Simulation summary

| Formula | Space group | System | Method | DOS near E_F (about ±0.2 eV) [states/eV per atom] | Strain energy [meV per atom] | Average in-plane stress (tensile positive) [GPa] |
|---|---|---|---|---|---|---|
| monoclinic GeRh₅ | C2/m, #12 | +1.5% (001) biaxial strain | r²SCAN | 1.155 | 8.723 | 6.495 |